V3Mo2Au (space group P4/mmm)
functional: DFT (r2SCAN)
bulk elastic modulus: 197 GPa

In3CuSb2Te2 (space group P-4m2, tetragonal)
functional: r²SCAN+rVV10
bulk elastic modulus: 49 GPa

AuTiHfN (space group Cmcm, orthorhombic)
functional: DFT (r2SCAN)
bulk elastic modulus: 195 GPa

GaNiFe2 inverse Heusler alloy
functional: DFT (r2SCAN)
bulk elastic modulus: 178 GPa